SCAN run on In4C3 [R-3m] finished: average DOS within approximately ±0.2 eV of the Fermi level = 0.030 states/eV per atom
PBEsol run on ε-Ag3Sn, +1.5% [010]/[001] shear strain finished: average DOS within approximately ±0.2 eV of the Fermi level = 0.280 states/eV per atom, strain energy = 0.367 meV atom⁻¹, τ = 0.420 GPa
OFR2 run on AuSn4InSb4 [P2], -1.5% uniaxial strain along [001] (remark: doubtful) finished: average DOS within approximately ±0.2 eV of the Fermi level = 0.494 states/eV per atom
PBEsol run on NbNi7 [P-6m2] finished: average DOS within approximately ±0.2 eV of the Fermi level = 1.407 states/eV per atom, Hill-averaged shear modulus GH = 86.65 GPa, Young's modulus (Voigt–Reuss–Hill average) = 231.0 GPa, C11 = 357.8 GPa, C12 = 180.7 GPa, C13 = 148.4 GPa
PBEsol run on Y2PdZn [P4/mmm] finished: average DOS within approximately ±0.2 eV of the Fermi level = 0.647 states/eV per atom, avg. Fermi velocity vF = 4.357 10⁵ m/s, Hill-averaged shear modulus GH = 35.34 GPa, Young's modulus (Voigt–Reuss–Hill average) = 92.44 GPa, C11 = 125.8 GPa, C12 = 64.70 GPa
HSE06 run on Se3Ta2 [P21/m], uniaxial [100] strain of +1.5%, laterally clamped finished: average DOS within approximately ±0.2 eV of the Fermi level = 0.293 states/eV per atom
AM05 run on FeHf3Rh2 [P4/mmm], ε_biax = +2.4% in the (001) plane finished: average DOS within approximately ±0.2 eV of the Fermi level = 0.731 states/eV per atom, spin polarization near the Fermi level = 21.83 %, maximum spin magnetic moment on a single atom = 0.929 Bohr magnetons
HISS run on AuGa [P21/m], using the AuAl cell parameters finished: average DOS within approximately ±0.2 eV of the Fermi level = 0.216 states/eV per atom
r2SCAN run on AgInSe2 [R-3m], +3.6% [0001]/[11-20] shear strain finished: average DOS within approximately ±0.2 eV of the Fermi level = 0.118 states/eV per atom, strain energy = -0.338 meV atom⁻¹, τ = 0.218 GPa
r2SCAN run on Co3Ge4RuY2 [P-4m2] (remark: doubtful) finished: average DOS within approximately ±0.2 eV of the Fermi level = 0.464 states/eV per atom
HSE06 run on anti-ThCr2Si2-type BiLa2O2 finished: average DOS within approximately ±0.2 eV of the Fermi level = 0.122 states/eV per atom
r2SCAN run on La4AlSbSe2 [P2/m] finished: average DOS within approximately ±0.2 eV of the Fermi level = 0.388 states/eV per atom, Hill-averaged shear modulus GH = 29.27 GPa, Young's modulus (Voigt–Reuss–Hill average) = 74.92 GPa, Poisson's ratio (Hill) = 0.280, longitudinal wave speed cL in a polycrystal = 4.107 km/s, vt (polycrystal) = 2.271 km/s
PBEsol run on HgSe [P63/mmc] finished: average DOS within approximately ±0.2 eV of the Fermi level = 0.406 states/eV per atom, avg. Fermi velocity vF = 2.568 10⁵ m/s
vdW-DF3-opt1 run on NiAs-type ScTe, ε_biax = -1.5% in the (10-10) plane finished: average DOS within approximately ±0.2 eV of the Fermi level = 0.809 states/eV per atom, strain energy = 4.519 meV atom⁻¹, direction-averaged in-plane stress σip (positive for tension) = -1.815 GPa
r2SCAN run on Lu4CTe3 [Cmmm] finished: average DOS within approximately ±0.2 eV of the Fermi level = 0.299 states/eV per atom
rVV10 run on Au3Ca2Ga4Ni [P-4m2] finished: average DOS within approximately ±0.2 eV of the Fermi level = 0.466 states/eV per atom
PBEsol run on Mo4Ti [C2/m], ε_biax = +2% in the (010) plane finished: average DOS within approximately ±0.2 eV of the Fermi level = 0.616 states/eV per atom, strain energy = 12.76 meV atom⁻¹, direction-averaged in-plane stress σip (positive for tension) = 6.754 GPa
HSE06 run on EuMg5 [F-43m] finished: average DOS within approximately ±0.2 eV of the Fermi level = 0.487 states/eV per atom, spin polarization near the Fermi level = -4.67 %, maximum spin magnetic moment on a single atom = 7.062 Bohr magnetons, ΔE (vs. P6/mmm phase) = 28.15 meV atom⁻¹
LDA run on HfSiTi [P4/nmm] finished: average DOS within approximately ±0.2 eV of the Fermi level = 0.823 states/eV per atom
PBEsol run on Ca3Y [Cmmm] finished: average DOS within approximately ±0.2 eV of the Fermi level = 1.763 states/eV per atom, avg. Fermi velocity vF = 1.626 10⁵ m/s
HSE06 run on WC-type TeZr, uniaxial [1-100] strain of +3%, laterally clamped (remark: doubtful: the average over energy may be far from the value at the Fermi level itself, and can even change the other way) finished: average DOS within approximately ±0.2 eV of the Fermi level = 0.113 states/eV per atom
v2-sregTM run on Ru8Si [I4/mmm], uniaxial strain ∥ [110]: +2.4% finished: average DOS within approximately ±0.2 eV of the Fermi level = 0.950 states/eV per atom
PBEsol run on FeRh5 [P4/mmm], P = 10 GPa (remark: not the ground state) finished: average DOS within approximately ±0.2 eV of the Fermi level = 1.225 states/eV per atom, spin polarization near the Fermi level = 4.40 %, maximum spin magnetic moment on a single atom = 2.193 Bohr magnetons, local orbital moment on the most magnetic species = 0.056 Bohr magnetons
v2-sregTM run on S4Sc4Se [C2/m] finished: average DOS within approximately ±0.2 eV of the Fermi level = 0.458 states/eV per atom
PBEsol run on CaIn4Nb2 [I4/mmm] finished: average DOS within approximately ±0.2 eV of the Fermi level = 0.669 states/eV per atom, Hill-averaged shear modulus GH = 51.99 GPa, Young's modulus (Voigt–Reuss–Hill average) = 131.7 GPa, C11 = 138.1 GPa, C12 = 85.21 GPa, C13 = 59.87 GPa
PBEsol run on Ag2Au2Sn3 [Amm2], using the Ni2Ag2Sn3 cell parameters finished: average DOS within approximately ±0.2 eV of the Fermi level = 0.332 states/eV per atom
rMS-RPBEl run on A15 V3Ge [Pm-3n], +5.4% shear strain between [110] and [001] finished: average DOS within approximately ±0.2 eV of the Fermi level = 1.324 states/eV per atom
r2SCAN run on HgMgSn2Te4 [P2/m] finished: average DOS within approximately ±0.2 eV of the Fermi level = 0.287 states/eV per atom
HSE12s run on Nb8Au [I4/mmm], -2% biaxial strain in the (001) plane finished: average DOS within approximately ±0.2 eV of the Fermi level = 0.736 states/eV per atom, strain energy = 12.27 meV atom⁻¹, direction-averaged in-plane stress σip (positive for tension) = -5.641 GPa
LDA run on IrTa9 [C2/m], uniaxial strain ∥ [010]: -2% finished: average DOS within approximately ±0.2 eV of the Fermi level = 0.938 states/eV per atom
HISS run on CSc2 [P-3m1], P = 4 GPa finished: average DOS within approximately ±0.2 eV of the Fermi level = 0.421 states/eV per atom, avg. Fermi velocity vF = 2.904 10⁵ m/s
r2SCAN run on Au3Mg4 [I4/mmm], ε_biax = +1.2% in the (110) plane finished: average DOS within approximately ±0.2 eV of the Fermi level = 0.298 states/eV per atom, strain energy = 2.587 meV atom⁻¹, direction-averaged in-plane stress σip (positive for tension) = 1.810 GPa